Simulation summary

## Au3Sn6BiSb2 (C2/m), +1.5% uniaxial strain along [001]
HSE06 results
density of states within about 0.4 eV of the Fermi energy: 0.401 states/eV per atom
strain energy: 0.703 meV per atom
uniaxial stress σ (positive in tension): 0.398 GPa

## orthorhombic Hf2ZrAu3Ag3Zn3 (Imm2, No. 44)
optPBE-vdW results
density of states within about 0.4 eV of the Fermi energy: 0.424 states/eV per atom
formation energy referenced to the F-43m phases of HfAuAgZn and ZrAuAgZn: -0.485 meV per atom

## rhombohedral Ga2Al5P4Bi3 (R3m, No. 160)
rev-vdW-DF2 results
density of states within about 0.4 eV of the Fermi energy: 0.127 states/eV per atom

## monoclinic LaSn (P21/m, No. 11)
LAK results
density of states within about 0.4 eV of the Fermi energy: 0.679 states/eV per atom

## cubic FeRu3Si4 (Im-3m, No. 229)
r²SCAN+rVV10 results
remark: doubtful: the average over energy may be far from the value at the Fermi level itself, and can even change the other way
density of states within about 0.4 eV of the Fermi energy: 0.187 states/eV per atom

## tetragonal YZrAs (I4/mmm, No. 139)
LDA results
density of states within about 0.4 eV of the Fermi energy: 0.769 states/eV per atom

## tetragonal YCoC (P42/mmc, No. 131)
r²SCAN results
density of states within about 0.4 eV of the Fermi energy: 0.465 states/eV per atom
spin polarization P close to the Fermi level: -24.12 %
highest spin moment of any atom: 1.168 μB

## orthorhombic TaNiCo2Cu2 (Imm2, No. 44)
LDA results
density of states within about 0.4 eV of the Fermi energy: 0.996 states/eV per atom
spin polarization P close to the Fermi level: -24.43 %
highest spin moment of any atom: 0.646 μB